DFT results

| Crystal | System | Functional | Remark | Result |
|---|---|---|---|---|
| amorphous 2:1:2 indium-gallium-zinc oxide | O atom (neighbours Ga at 1.88 Å (which has 4 O), In at 2.06 Å (4 O), In at 2.23 Å (6 O); 1.68 Å from the defect) at an O vacancy (charge +2; the missing O was bonded to 1 In, 1 Ga and 1 Zn; nearest metals Ga at 1.9 Å, Zn at 2.0 Å, In at 2.6 Å, Ga at 3.3 Å and Ga at 3.3 Å), 1 eV line broadening, absolute energy scale set by the measured peak of ZnO | LAK with a full core hole on r2SCAN geometries | not checked against measurements; a learned potential made the glass; includes a lasting rearrangement of the glass | O K-edge absorption cross section at the 1st of 2 peaks 1.00 Mb; O K-edge absorption cross section at the 2nd of 2 peaks 0.59 Mb |
| amorphous ternary oxide containing gallium and zinc in a mole ratio of 2 to 1 | O atom (neighbours Ga at 1.81 Å (which has 4 O), Zn at 1.93 Å (4 O), Ga at 1.93 Å (5 O); 3.43 Å from the defect) at an O vacancy (charge +2; the missing O was bonded to 2 Ga and 1 Zn; nearest metals Ga at 1.9 Å, Ga at 2.0 Å, Zn at 2.0 Å, Zn at 3.2 Å and Ga at 3.3 Å), 1 eV line broadening, absolute energy scale set by the measured peak of ZnO | r2SCAN with a full core hole | not checked against measurements; a learned potential made the glass; includes a lasting rearrangement of the glass | O K-edge absorption cross section at the 1st of 4 peaks 1.09 Mb; O K-edge absorption cross section at the 2nd of 4 peaks 0.88 Mb; O K-edge XAS peak height (absolute cross section, 3rd of 4 peaks) 0.64 Mb; O K-edge NEXAFS peak height (absolute cross section, 4th of 4 peaks) 0.41 Mb |
| low-density a-InGaZnO4 model with ρ = 5.53 g·cm⁻³ | O atom (neighbours Zn at 1.98 Å (which has 5 O), Zn at 1.99 Å (4 O), Zn at 2.04 Å (4 O), In at 2.05 Å (5 O)), undefected host, quenched structure no. 8, broadening width 1 eV, energies corrected to reproduce the experimental peak in ZnO | r2SCAN with half a core hole | not checked against measurements; a learned potential made the glass | O K-edge absorption cross section at the 1st of 3 peaks 0.97 Mb; O K-edge absorption cross section at the 2nd of 3 peaks 1.36 Mb; O K-edge XAS peak height (absolute cross section, 3rd of 3 peaks) 0.44 Mb |
| amorphous 3:1:2 indium-gallium-zinc oxide | O atom (of a hydroxyl; neighbours Zn at 2.00 Å (which has 4 O), In at 2.21 Å (5 O), In at 2.27 Å (6 O); H at 0.971 Å; 0.97 Å from the defect) at interstitial H (charge +1; as a hydroxyl; nearest metals Zn at 2.2 Å, Ga at 2.5 Å, In at 2.6 Å, In at 2.9 Å and In at 2.9 Å), 1 eV line broadening, absolute energy scale set by the measured peak of ZnO | r2SCAN with half a core hole | not checked against measurements; a learned potential made the glass | O K-edge absorption cross section at the 1st of 2 peaks 1.28 Mb; O K-edge absorption cross section at the 2nd of 2 peaks 0.96 Mb |